hexagonal GeH6C2P2O6 in P6_3, #173; r2SCAN+rVV10; energy barrier for interlayer sliding 0.15 meV Å⁻²; energy barrier for interlayer sliding at the more resistant gap if two exist 0.15 meV Å⁻²
GaTeI in P3m1; r2SCAN+D4; energy barrier for interlayer sliding 0.81 meV Å⁻²
Li9B10C10 in R-3m; r2SCAN+D4; energy barrier for interlayer sliding 1.91 meV Å⁻²; energy barrier for interlayer sliding at the more resistant gap if two exist 1.91 meV Å⁻²
Ra2N in P63mc; r2SCAN+rVV10; energy barrier for interlayer sliding 0.06 meV Å⁻²; energy barrier for interlayer sliding at the more resistant gap if two exist 0.06 meV Å⁻²